Simulation summary

DFT-PBEsol predicts that tetragonal AgLuBa₂O₄ in P4/mmm has a direction-averaged optical dielectric constant of 4.705 and a directionally averaged long-wavelength refractive index of 2.169.
DFT-PBEsol predicts that ScSnIO6 in P312 (+1.2% biaxial strain in the (0001) plane) (remark: doubtful) has a direction-averaged optical dielectric constant of 6.113 and a directionally averaged long-wavelength refractive index of 2.472.
r²SCAN+D3(BJ) gives orthorhombic Zr₂Na₂RbCsO₆ in Amm2 a direction-averaged optical dielectric constant of 3.104 and a directionally averaged long-wavelength refractive index of 1.762.
DFT-r2SCAN predicts that triclinic Rb₂Sb₂STe₃ in P1 has a direction-averaged optical dielectric constant of 6.390 and a directionally averaged long-wavelength refractive index of 2.528.